Calculated properties

| Compound | Symmetry | Case | Functional | Remark | Result |
|---|---|---|---|---|---|
| SrZrO3 | Pnma | Sr on Zr's site | r²SCAN with HSE06 band edges | further charges may be stable | ZPL energy for electron capture by the -1 charge state 3.99 eV; structural relaxation energy after a defect of charge -1 captures an electron 1.37 eV; average phonon energy for electron capture in charge state -1 53 meV; lower-bound estimate of the Huang–Rhys parameter S for electron trapping in charge state -1 25.7; classical activation energy for non-radiative electron capture by a centre of charge -1 1.25 eV; free-to-bound emission peak (radiative electron capture, initial q = -1) 2.62 eV |
| monoclinic BaAs2O6 | #15 | H at an interstitial site (H_i), at the allowed chemical potentials that minimize its formation energy | r²SCAN with HSE06 band edges | - | formation energy for EF in the middle of the band gap 0.35 eV |
| HfO2 | Pca21 | Zr migration by the interstitial mechanism, polar orthorhombic, charge +4 | HSE06 | r2SCAN's barrier changed by +0.48 eV from the smaller supercell to the larger, so it may not be converged in the cell's size | E_mig along [0 0 1] 2.76 eV |
| rhombohedral HgCdO2 | #166 | Cd-on-Hg antisite (CdHg), chemical potentials set by the host's decomposition products | r²SCAN with HSE06 band edges | - | formation energy for EF in the middle of the band gap 1.10 eV |
| orthorhombic rhodium vanadate (RhVO4) | #63 | (112) face, 2 O termination above O | r²SCAN | - | surface formation energy 1.30 J m-2 |
| kyanite-type Al2GeO5 | #2 | Cl atom occupying an O lattice site (ClO), atomic position 2i: 0.05, 0.29, 0.06 | HSE06 | - | charge-state transition level (+1/−1) referenced to the VBM 4.42 eV; charge-state transition level (+1/−1) under the CBM 1.62 eV |
| orthorhombic GeAsS | #52 | F atom occupying a S lattice site (FS), at the allowed chemical potentials that minimize its formation energy | r²SCAN+rVV10 with HSE06 band edges | further charges may be stable | formation energy in the +1 charge state with the Fermi level at the valence band maximum 0.08 eV; formation energy in the 0 charge state with the Fermi level at the valence band maximum 1.57 eV; formation energy in the -1 charge state with the Fermi level at the valence band maximum 2.91 eV |
| orthorhombic Mg2ZnSeS2 | #36 | S-on-Se antisite (SSe), at the allowed chemical potentials that minimize its formation energy | r²SCAN with HSE06 band edges | - | formation energy for EF in the middle of the band gap -0.03 eV |
| 4H-tin disulfide | - | Sn-on-S antisite (SnS), site at 0 0 0.12, multiplicity 2, Wyckoff letter a | HSE06 | further charges may be stable | charge-state transition level (+4/+2) referenced to the VBM 1.51 eV; charge-state transition level (+4/+2) under the CBM 0.64 eV; charge-state transition level (+2/0) referenced to the VBM 1.85 eV; charge-state transition level (+2/0) under the CBM 0.30 eV |
| rhombohedral barium hexafluoroplatinate (BaPtF6) | #166 | (10-10) face, F termination above 2 F and BaPt | r²SCAN | - | calculated Eg(surface) 2.67 eV |
| germanium (Ge) | - | N–F complex (N_Ge–F_i) | HSE06 | shallow levels aren't counted | energetically favoured charge state throughout the gap 0 e |
| trigonal Na14Mn2O9(0001) surface | #147 | 3 Na termination above 3 O, from the bulk band edges | r²SCAN+U | - | ionization potential 2.23 eV |
| rhombohedral In6TeO12 | #148 | - | r²SCAN | - | formation energy per atom -1.72 eV per atom |
| orthorhombic La3Y2Mg3(011) surface | #71 | La termination above Y | r²SCAN | - | work function φ 2.97 eV |
| ZnTaO3F | P-1 | Co on Zn's site | DD-RSH-CAM | further charges may be stable | charge-state transition level (+3/+1) referenced to the VBM 0.61 eV; charge-state transition level (+3/+1) under the CBM 7.31 eV; charge-state transition level (+1/0) referenced to the VBM 2.88 eV; charge-state transition level (+1/0) under the CBM 5.03 eV; charge-state transition level (0/−1) referenced to the VBM 7.38 eV; charge-state transition level (0/−1) under the CBM 0.53 eV |
| Co0.492Al0.508 | #225 | random mixed crystal | r²SCAN | The cell didn't keep the structure that is given, since it was strained by 26%, so its values are those of a distorted form | mean abs. μ_spin in Co spheres 1.43 μ_B |
| monoclinic Li3Zn2SbO6 | #12 | O-site vacancy (VO), 4i, frac. coords. 0.26 0 0.73, growth conditions minimizing the defect's E_form | r²SCAN with HSE06 band edges | further charges may be stable | formation energy for EF in the middle of the band gap 1.18 eV |
| monoclinic AgGaTeS | #9 | - | r²SCAN+rVV10 | - | mean atomic volume 25.3 Å³ per atom |
| CaNiGa6 | P4/mmm | (102) surface, ending in Ga over 2 Ga | r²SCAN | - | half the trace of the surface stress tensor (tensile positive) 1.1 N/m |
| tetragonal ZrNi2Si2(001) surface | #139 | a half layer of Zr termination above Si | r²SCAN | - | outward shift δz of outer Zr atoms with respect to mid-slab -0.40 Å |
| trigonal Ba3P6O6N8 | #147 | Ba-site vacancy (VBa), Wyckoff position 1a at (0, 0, 0), chemical potentials set by the host's decomposition phases | r²SCAN with HSE06 band edges | further charges may be stable | formation energy for EF in the middle of the band gap 1.53 eV |
| monoclinic Ba2MnO3(001) surface | #15 | O termination above Ba | r²SCAN+U | - | energy of occupied surface states above the valence band maximum 0.40 eV; unoccupied surface-state position below the conduction band edge 0.43 eV; half the trace of the surface stress tensor (tensile positive) 0.4 N/m |
| monoclinic SrSe2F10 | #15 | - | r²SCAN+rVV10 | - | layer thickness between outermost atomic planes 6.41 Å; centre-to-centre layer separation in the crystal 7.70 Å; shortest interlayer contact 2.77 Å |
| monoclinic PdAuF4(010) surface | #15 | Pd termination above 2 F | r²SCAN | - | work function φ 6.26 eV |